{"formula": "Fe5Si", "sg": "P-3m1", "case": "neutral missing Si atom (VSi), Si-rich", "xc": "DFT-r2SCAN", "remark": "ends as Fe on Si's site, 4.7 Å from a vacancy of Fe", "change in total magnetic moment [μB]": 1.3}
{"formula": "NbCrP", "sg": "Pnma", "case": "neutral Nb vacancy, Nb-rich", "xc": "DFT-r2SCAN", "remark": "ends as Cr on Nb's site beside a vacancy of Cr", "change in total magnetic moment [μB]": -5}
{"formula": "beta-Mn-type Mo3Al2C", "case": "neutral missing Mo atom (VMo), Mo-rich", "xc": "DFT-r2SCAN", "remark": "ends as Al on Mo's site, 4.8 Å from a vacancy of Al", "change in total magnetic moment [μB]": 0.0}
{"formula": "epsilon-Ag3Sn", "sg": "Pmmn", "case": "neutral Sn vacancy, Sn-rich", "xc": "DFT-r2SCAN", "remark": "ends as Ag on Sn's site, 4.2 Å from a vacancy of Ag", "change in total magnetic moment [μB]": 0.0}
{"formula": "YAgSn", "sg": "P63mc", "case": "neutral missing Sn atom (VSn), Sn-rich", "xc": "DFT-r2SCAN", "remark": "ends as Ag on Sn's site beside a vacancy of Ag", "change in total magnetic moment [μB]": 0.0}
{"formula": "GeV4Se8", "sg": "I-4m2", "case": "neutral missing vanadium atom (Va_V), V-rich", "xc": "DFT-r2SCAN", "remark": "ends as Ge on V's site, 4.4 Å from a vacancy of Ge", "change in total magnetic moment [μB]": -3.5}
{"formula": "CoFeRh4S8", "sg": "F-43m", "case": "neutral missing Rh atom (VRh), Rh-rich", "xc": "DFT-r2SCAN", "remark": "ends as Co on Rh's site beside a vacancy of Co", "change in total magnetic moment [μB]": 5}
{"formula": "SrSn2O3", "sg": "Pcca", "case": "neutral missing Sr atom (VSr), Sr-rich", "xc": "r²SCAN+rVV10", "remark": "ends as Sn on Sr's site beside a vacancy of Sn", "change in total magnetic moment [μB]": 0.0}
{"formula": "famatinite-type Cu3SbSe4", "case": "neutral missing Sb atom (VSb), Sb-rich", "xc": "DFT-r2SCAN", "remark": "ends as Cu on Sb's site beside a vacancy of Cu", "change in total magnetic moment [μB]": 0.0}
{"formula": "Hf2Ti2C3", "sg": "C2/m", "case": "neutral missing Hf atom (VHf), Hf-rich", "xc": "DFT-r2SCAN", "remark": "ends as Ti on Hf's site beside a vacancy of Ti", "change in total magnetic moment [μB]": 0.0}
{"formula": "tetra-auricupride (CuAu)", "case": "neutral missing Au atom (VAu), Au-rich", "xc": "DFT-r2SCAN", "remark": "ends as Cu on Au's site, 4.9 Å from a vacancy of Cu", "change in total magnetic moment [μB]": 0.0}
{"formula": "ordered InAs0.75P0.25", "sg": "P-43m", "case": "neutral missing In atom (VIn), In-rich", "xc": "r²SCAN+rVV10", "remark": "ends as As on In's site beside a vacancy of As", "change in total magnetic moment [μB]": 0.9}
{"formula": "pyrochlore Lu2Ru2O7", "case": "neutral missing Ru atom (VRu), Ru-rich", "xc": "DFT-r2SCAN", "remark": "ends as Lu on Ru's site beside a vacancy of Lu", "change in total magnetic moment [μB]": 2}
{"formula": "Ga2GeO4", "sg": "Ama2", "case": "neutral Ga vacancy, Ga-rich", "xc": "DFT-r2SCAN", "remark": "ends as Ge on Ga's site beside a vacancy of Ge", "change in total magnetic moment [μB]": 1}
{"formula": "lanthanum copper oxysulfide (LaCuOS)", "sg": "P4/nmm", "case": "neutral missing La atom (VLa), La-rich", "xc": "DFT-r2SCAN", "remark": "ends as another defect, in which one Cu atom has left its own site and ends 1.1 Å from the empty one", "change in total magnetic moment [μB]": 1}
{"formula": "Y3Mg3PdGa2", "sg": "P-62m", "case": "neutral Y vacancy, Y-rich", "xc": "DFT-r2SCAN", "remark": "ends as Mg on Y's site beside a vacancy of Mg", "change in total magnetic moment [μB]": 0.0}